Within RPBE//r2SCAN+rVV10, the ligand transfer O* + SO2Cl2 → O-SO2Cl* + Cl*, which hands Cl to a top Zn atom (originally bonded to 3 O) on bare (10-10) face of hexagonal wurtzite ZnO (1.34 nm² supercell) (remark: not checked against measurements) is found to have a ΔE_ads before reaction (negative if bound) of 0.17 eV and a reaction energy from the separated reactants to the product of -1.76 eV.

Within HSE06 on r2SCAN geometries, substitutional Mn on the Ga site at the (111) intrinsic stacking fault in gallium(III) nitride in F-43m, #216 (in the q = -1 charge state) (remark: not checked against measurements) is found to have a dopant segregation energy at the site closest to the fault plane, taken from the side of the polar fault with the lower dopant energy, negative values meaning segregation is favored of 0.115 eV and a minimum segregation energy over sites near the planar fault, for the side of the polar fault on which the defect has the lower energy, negative if bound to the fault of -0.013 eV.

A free-standing 4.98 nm thick (111) film of Ag in Fm-3m (21 atomic layers, 300 K, current along [10-1]) was studied in r²SCAN (remark: not checked against measurements), where its ballistic-limit G/W (chemical potential shift Δμ = -0.2 eV) equals 56.3 G₀/nm, its ballistic-limit G/W (chemical potential shift Δμ = -0.1 eV) equals 56.6 G₀/nm, its ballistic-limit G/W (chemical potential shift Δμ = +0.1 eV) equals 57.7 G₀/nm and its ballistic-limit G/W (chemical potential shift Δμ = +0.2 eV) equals 58.1 G₀/nm.

Within LDA, Gd–Ti co-doped polar o-phase Hf0.5Zr0.5O2 (Pca2_1) with Gd on 12.5% and Ti on 6.25% of cation sites, compensated by vacancies on 3.12% of O sites (σ = 0, single SQS configuration, Hf13Zr13Gd4Ti2O62) (remark: not checked against measurements; the polar phase is strongly distorted) is found to have an a-axis length of 5.165 Å, a unit-cell parameter b of 5.053 Å and a cell parameter c of 5.055 Å.